Computed values

| Formula | Space group | Case | Functional | Remark | Result |
|---|---|---|---|---|---|
| an isolated pair of neutral O and Bi atoms | - | lowest electronic state found, positive if the Bi end is positive | scalar-relativistic r2SCAN | - | permanent dipole moment (PDM) at R = 1.1 Å -2.48 D; permanent dipole moment (PDM) at R = 1.2 Å -1.13 D; permanent dipole moment (PDM) at R = 1.3 Å -0.05 D; permanent dipole moment (PDM) at R = 1.4 Å 0.84 D; permanent dipole moment (PDM) at R = 1.5 Å 1.61 D; permanent dipole moment (PDM) at R = 1.6 Å 2.27 D |
| gas-phase dissociative ionization e⁻ + BCl2(OtBu) → BCl2 + OtBu⁺ (rearranged) + 2 e⁻ | - | - | B2GP-PLYP-D3(BJ)//ωB97X-D3(BJ) | not checked against measurements | thermochemical reaction threshold ΔE(0 K) 11.65 eV |
| reaction Ru(chd)(CO)3(g) → Ru(s) + C6H6(g) + 3 CO(g) + H2(g) | - | chd: 1,3-cyclohexadiene | ωB97M(2) with measured sublimation enthalpies | the same calculation in ωB97M-V missed its lab check | enthalpy of reaction at 298 K 2.01 eV |
| clean surface of InGaZnO₄ in the amorphous phase | - | Ga atom (in C2H6Ga; bonded to 2 C, and to 2 O of the surface) of reacted GaMe3 (split into C2H6Ga (on O) and CH3 (on Ga)), coverage 0.86 per nm² | PBEsol ΔSCF on r2SCAN+rVV10 geometries | not checked against measurements; one small patch, and a learned potential made the glass; other products may be lower | Ga 2p3/2 core-level shift with respect to Ga bound to 3 C in gaseous Ga(CH3)3 -0.27 eV |
| the gas-phase dissociative electron attachment e⁻ + SiH3(NEt2) → SiH2(NEt2)⁻ + H | - | - | CCSD(T)//ωB97X-D3(BJ) | not checked against measurements | thermochemical reaction threshold ΔE(0 K) 2.65 eV |
| adlayer of Cp on Si-terminated C54-TiSi2(111) | - | 1.82 nm² cell | rev-vdW-DF2 | not checked against measurements; lies above a mixture of thinner and denser layers in rev-vdW-DF2 | ΔEf per adsorbate at 2.8 nm^-2 vs. CH₄(g) and H₂(g), mean 5.59 eV |
| HF adsorbed on bare amorphous Al2O3 | - | coverage 0.90 per nm², intact | r2SCAN+rVV10 | one small patch, and a learned potential made the glass; at best metastable, as a reacted form is lower in r2SCAN+rVV10 | Bader charge on the adsorbate (net, positive for electron loss) -0.08 e; change in vacuum level on adsorption -0.03 eV |
| ionization equilibrium [GeF₄(OH)(H₂O)]⁻ ⇌ H⁺ + [GeF₄(OH)₂]²⁻ in water | - | - | PBE0-D3(BJ)/SMD//B3LYP-D4 with 12 explicit outer waters | the same calculation in ωB97M-V/SMD missed its lab check; the method's mean absolute error on like measurements is 2.2 log units | −log Ka at 25 °C 4.8 |
| Al1 Ru1 | Pm-3m | suspended (111)-oriented film, 0.78 nm in thickness,, 9 atomic layers, both faces Al-terminated | PBEsol on rescaled r2SCAN geometries | this method missed its lab check on elements' work functions | work function Φ 4.56 eV |
| the reaction Co(acac)* + H* → Co* + Hacac* on Co/Si-terminated CoSi(100) | - | Hacac: acetylacetone (enol), acac: acetylacetonate | rev-vdW-DF2 | this method missed its lab check; the saddle is only one stage's, and another may be higher; DFT didn't follow the whole path | Ea relative to separately adsorbed reactants 1.87 eV |
| the reaction ZnF* + H* → Zn* + HF* on Rh(111) | - | - | RPBE//rev-vdW-DF2 | this method puts whole depositions too far uphill | ΔE_rxn (species adsorbed separately) 0.79 eV |
| α-cristobalite SiO2(101) with 4.9 single silanols per nm² | - | etch step (*O)HfF3 + HF(g) → *OH + HfF4(g) (HF breaking the last Hf-O back bond; once the site has reacted with 2 HF; Hf in place of the reacting Si atom; the site also has a dative bond to *OH), 1.63 nm² cell | transition-state theory on HSE06-D3(BJ)//r2SCAN+rVV10 | r2SCAN+rVV10 missed its lab check on barriers; the products lie above the transition state; the reference surface relaxed to a lower form | log10 of the elementary-step rate per free surface site in s⁻¹ from the gas at p = 1 Torr and T = 250 °C 1.1; log10 of the elementary-step rate per free surface site in s⁻¹ from the gas at p = 1 Torr and T = 600 °C 1.3; log10(k/s⁻¹) for barrier crossing from the adsorbed state at 25 °C -0.3; log10(k/s⁻¹) for barrier crossing from the adsorbed state at 250 °C 4.8; log10(k/s⁻¹) for barrier crossing from the adsorbed state at 600 °C 7.4 |
| β-Si₃N₄(0001) (NH₂: 6.0 nm⁻², NH: 6.0 nm⁻²) | - | band of the bend of NH bonded to two Si (the highest in wavenumber of 4 such; one mode per cell) at the reacting site before the step N-HfCl3* + NH3 → N-HfCl2(NH2)* + HCl (earlier: HfCl4 binds at N-H and loses Cl as HCl), 1.5 nm² cell | PBEsol | such values missed their lab check in r2SCAN+rVV10 | harmonic frequency ω 1187 1/cm |
| Pt (111), bare | - | reaction MoO2Cl2 → MoO2Cl* + Cl* at a full inhibitor layer of ethanol (bound by EtOH → C2H5O* + ½ H2; 4.2 per nm²), less one molecule per cell,, 1.67 nm² cell | optB88-vdW//r2SCAN+rVV10 | not checked against measurements; a lower path may exist; from a constrained structure, not a true saddle; the top may be a constrained point on the way into the layer | ETS relative to the separated reactants -0.02 eV; inhibitor-induced shift in transition-state energy (inhibited minus uninhibited surface, each at its best site) 1.09 eV |
| diamond cubic Si | - | substitutional gallium atom, charge -1, no free-carrier scattering, 1e20 defects/cm³ | PBEsol (partly with r2SCAN force constants) + T-matrix and Boltzmann transport | the same calculation in r2SCAN missed its lab check on dopants that give free carriers | phonon thermal conductivity at 200 K 126 W/m·K; phonon thermal conductivity at 400 K 61.0 W/m·K; phonon thermal conductivity at 600 K 40.8 W/m·K |
| Ge(110) surface with all other sites capped by H | - | band of the rock of SiH3 bonded to Ge (2 modes per cell) at the reacting site before the step SiH3* → SiH* + H2(g) (at two bonded surface atoms (Ge-SiH3 and Ge-H)), 1.4 nm² cell | PBEsol | not checked against measurements | out-of-plane IR intensity per cell 1.8 km/mol |